First-principles data

Calculations on CrLaGe2 (Cmcm) ([100]–[001] shear strain: +2.25%) with DFT (PBEsol) yield a net moment of 0.83 μB/atom.
Calculations on Sn2PbBaO6 (P4/mmm) with GW (G0W0 from PBE) yield a calculated band gap of 2.52 eV.
With TPSS, we obtain for Al2W3Ti3C4 (P3m1) a density of states within about 0.4 eV of the Fermi level of 0.390 states/eV per atom.
Calculations on Fe2Co3Cu3 (P4mm) with PBE+D2 yield a net moment of 1.29 μB/atom.
With PBE0@PBE, we obtain for ZnPbO2 (P4mm) a calculated band gap of 3.57 eV.
Calculations on Mn3AlC (Pm-3m) with DFT (PBE) yield a density of 6.168 g/cm³, a mean distance to the nearest neighbour of 2.057 Å, a lattice constant a of 3.800 Å and a mean distance from the Mn site to its 2 nearest neighbours of 1.900 Å. In the lab, Mn3AlC (Pm-3m) shows a = 3.856 Å (cubic antiperovskite).
Calculations on a two-dimensional crystal of NbLuN2Br2 (lattice parameters set to ScNbN2Br2 values) with hybrid DFT (HSE06) yield a calculated band gap of 1.70 eV.
With PBE+D3(BJ), we obtain for rutile MgF2 (P42/mnm) an energy of formation of -3.56 eV/atom. When it is measured, the formation enthalpy is -1123.4 kJ/mol (298 K).
Calculations on GeSi2 (P3m1) with PET-OMat-S (machine-learned potential) yield a volume of 21.4 Å³/atom.
Calculations on CsGeI3 (R3m) (+0.5% biaxial strain in the (11-20) plane) with DFT (PBEsol) yield a hole mass (harmonic mean over directions) of 0.152 m_e, an energy relative to the unstrained cell of 0.167 meV/atom and a mean in-plane stress, positive in tension of 0.127 GPa.
With DFT (PBE), we obtain for hcp Cu (P63/mmc) (-1% biaxial strain in the (0001) plane) a lowest optical phonon at the zone centre (negative if imaginary) of 111.1 cm⁻¹.
With DFT (PBE), we obtain for NiLuGe3 (Cmmm) a lattice constant a of 4.074 Å, a lattice constant b of 21.61 Å and a lattice constant c of 4.044 Å.
With DFT (PBE), we obtain for MgS2 (R-3m) (started as C2/m) an energy relative to the R-3m structure of 0.00 meV/atom.
Calculations on Zr3HfSi2Ge2 (Pm) with DFT (PBE) yield a volume of 18.2 Å³/atom.
Calculations on a sheet of NbOSe with revPBE yield a density of states within about 0.2 eV of the Fermi level of 1.171 states/eV per atom.
Calculations on Hg4ZnSe5 (I-4m2) with PBE+D3 yield an energy of formation of -0.30 eV/atom.